Q: What does PET-OMat-S (machine-learned potential) give for the 9R-ZnS (11-20) surface in No. 160 (5.6 Å thick layer)?
A: The specific surface energy is 0.4 J/m².

Task: estimate the SevenNet-0 (machine-learned potential) result for the monoclinic AlGaO3 (100) surface (5.9 Å thick layer).
Answer: specific surface energy 0.4 J/m²